Simulation summary

Within harmonic transition-state theory on RPBE//rev-vdW-DF2, *CH3NC(CH3)NCH2 + *O → *CH3NC(CH3)NCH + *OH on Ru(10-11) is found to have a log10 of the forward rate constant in s⁻¹ at 200 °C, per site at unit coverages of 0.5, a log10 of the forward rate constant in s⁻¹ at 300 °C, per site at unit coverages of 2.7, a log10 of the forward rate constant in s⁻¹ at 400 °C, per site at unit coverages of 4.3 and a log10 of the backward rate constant in site⁻¹ s⁻¹ at 300 °C and unit coverages of 3.4.
Within harmonic transition-state theory on optB88-vdW//rev-vdW-DF2, CH3N(C)CHCH(ads) → CH3N(C)CHC(ads) + H(ads) on CoAl(110) with mixed Al/Co termination (remark: the same calculation in rev-vdW-DF2 missed its lab check on barriers; the program warned about an electronic state) is found to have a log10(k_1/s⁻¹), forward step, T = 200 °C of 11.4, a log10(k_1/s⁻¹), forward step, T = 300 °C of 11.7, a log10(k_1/s⁻¹), forward step, T = 400 °C of 12.0 and a log10 of the backward rate constant in site⁻¹ s⁻¹ at 300 °C and unit coverages of 7.5.
SiCl2* → SiCl* + Cl* on Mo(110) was studied in harmonic transition-state theory on RPBE//rev-vdW-DF2 (remark: further bonds break past the saddle), where its log10(k_1/s⁻¹), forward step, T = 200 °C equals 12.3, its log10(k_1/s⁻¹), forward step, T = 300 °C equals 12.3, its log10(k_1/s⁻¹), forward step, T = 400 °C equals 12.4, its log10 of the backward rate constant in site⁻¹ s⁻¹ at 300 °C and unit coverages equals -0.2 and its log10 of the reaction probability per gas-surface collision at 300 °C equals 0.0.
Within harmonic transition-state theory on optB88-vdW//rev-vdW-DF2, the reaction Ir(EtCp)(cod)* + O* → Ir(cyclo[C(CHCH3)CHCHCHCH])(cod)* + OH* on Ir(111) precovered with 5.0 O per nm² (1.61 nm² cell, cod: 1,5-cyclooctadiene) (remark: the same calculation in rev-vdW-DF2 missed its lab check on clean surfaces' barriers; may be too fast, as any rise to the separated fragments isn't counted) is found to have a log10 of the forward rate constant in s⁻¹ at 200 °C, per site at unit coverages of 4.0, a log10 of the forward rate constant in s⁻¹ at 300 °C, per site at unit coverages of 5.6 and a log10 of the forward rate constant in s⁻¹ at 400 °C, per site at unit coverages of 6.8.
the reaction CH3NC(CH3)NC* → CH2NC(CH3)NC* + H* on Rh(111) was studied in harmonic transition-state theory on RPBE//rev-vdW-DF2, where its log10(k_1/s⁻¹), forward step, T = 200 °C equals 6.3, its log10(k_1/s⁻¹), forward step, T = 300 °C equals 7.4, its log10(k_1/s⁻¹), forward step, T = 400 °C equals 8.1 and its log10 of the backward rate constant in site⁻¹ s⁻¹ at 300 °C and unit coverages equals 6.8.
Within harmonic transition-state theory on optB88-vdW//rev-vdW-DF2, the reaction Ti(N(CH3)2)2* → Ti(CH3NCH2)(N(CH3)2)* + H* on Si-terminated C49-TiSi2(021) (axes a < c < b) (remark: the same calculation in rev-vdW-DF2 missed its lab check on barriers; the barrier may be too low, as DFT didn't follow the whole path) is found to have a log10(k_1/s⁻¹), forward step, T = 200 °C of 3.1, a log10(k_1/s⁻¹), forward step, T = 300 °C of 4.6, a log10(k_1/s⁻¹), forward step, T = 400 °C of 5.7 and a log10 of the backward rate constant in site⁻¹ s⁻¹ at 300 °C and unit coverages of 4.4.
Within harmonic transition-state theory on r2SCAN+rVV10//rev-vdW-DF2, the reaction CH2NH* → CH2N* + H* on Al-terminated Al3Ta(110) (remark: the same calculation in rev-vdW-DF2 missed its lab check on barriers) is found to have a log10(k_1/s⁻¹), forward step, T = 200 °C of 0.6, a log10(k_1/s⁻¹), forward step, T = 300 °C of 2.8, a log10(k_1/s⁻¹), forward step, T = 400 °C of 4.4, a log10 of the backward rate constant in site⁻¹ s⁻¹ at 300 °C and unit coverages of 3.2 and a log10 of the reaction probability per gas-surface collision at 300 °C of -1.0.
the reaction SiH3Cl* → SiH2Cl* + H* on Si-terminated tetragonal MoSi2(112) precovered with 14.5 F per nm² (1.24 nm² cell) was studied in harmonic transition-state theory on optB88-vdW//rev-vdW-DF2 (remark: the same calculation in rev-vdW-DF2 missed its lab check on clean surfaces' barriers; the surface itself rearranges; the layer has a lower arrangement that the search missed; the layer rearranges into a higher form than its reference, and a lower one may exist; may include a further rebuilding of the surface), where its log10(k_1/s⁻¹), forward step, T = 200 °C equals -2.7, its log10(k_1/s⁻¹), forward step, T = 300 °C equals -0.1 and its log10(k_1/s⁻¹), forward step, T = 400 °C equals 1.7.
Within harmonic transition-state theory on rev-vdW-DF2, the reaction Al(C2H5)Br* → Al(C2H5)* + Br* on Al-terminated Al3Ti(110) (remark: this method missed its lab check on barriers) is found to have a log10(k_1/s⁻¹), forward step, T = 200 °C of 10.9, a log10(k_1/s⁻¹), forward step, T = 300 °C of 11.2, a log10(k_1/s⁻¹), forward step, T = 400 °C of 11.3 and a log10 of the backward rate constant in site⁻¹ s⁻¹ at 300 °C and unit coverages of 12.5.
the reaction SiH3F* → SiH2F* + H* on Si/Ti-terminated Ti5Si3(0001) was studied in harmonic transition-state theory on RPBE//rev-vdW-DF2 (remark: the program warned about an electronic state; the saddle has no imaginary mode on a rigid slab; its magnetic state may differ from rev-vdW-DF2's; the barrier may be too low, as DFT didn't follow the whole path; it probably has a faster way to split; the saddle is mainly another motion than the bond's breaking), where its log10(k_1/s⁻¹), forward step, T = 200 °C equals 6.7, its log10(k_1/s⁻¹), forward step, T = 300 °C equals 7.8 and its log10(k_1/s⁻¹), forward step, T = 400 °C equals 8.6.
*CH3C + *O → *CH2C + *OH on Cu(111) was studied in harmonic transition-state theory on optB88-vdW//rev-vdW-DF2 (remark: the same calculation in rev-vdW-DF2 missed its lab check on barriers), where its log10 of the forward rate constant in s⁻¹ at 200 °C, per site at unit coverages equals 4.6, its log10 of the forward rate constant in s⁻¹ at 300 °C, per site at unit coverages equals 6.0, its log10 of the forward rate constant in s⁻¹ at 400 °C, per site at unit coverages equals 6.9 and its log10 of the backward rate constant in site⁻¹ s⁻¹ at 300 °C and unit coverages equals 3.1.
the surface reaction Al(C2H5)Cl_ads → AlCl_ads + C2H5_ads at the Al/Rh-terminated (110) surface of RhAl was studied in harmonic transition-state theory on rev-vdW-DF2 (remark: this method missed its lab check on barriers), where its log10(k_1/s⁻¹), forward step, T = 200 °C equals 7.1, its log10(k_1/s⁻¹), forward step, T = 300 °C equals 8.0, its log10(k_1/s⁻¹), forward step, T = 400 °C equals 8.6 and its log10 of the backward rate constant in site⁻¹ s⁻¹ at 300 °C and unit coverages equals 8.6.
the reaction NH2* + NH* → NH3* + N* on N/Ti-terminated TiN(100) was studied in harmonic transition-state theory on optB88-vdW//rev-vdW-DF2 (remark: the same calculation in rev-vdW-DF2 missed its lab check on barriers), where its log10 of the forward rate constant in s⁻¹ at 200 °C, per site at unit coverages equals 0.5, its log10 of the forward rate constant in s⁻¹ at 300 °C, per site at unit coverages equals 2.4 and its log10 of the forward rate constant in s⁻¹ at 400 °C, per site at unit coverages equals 3.7.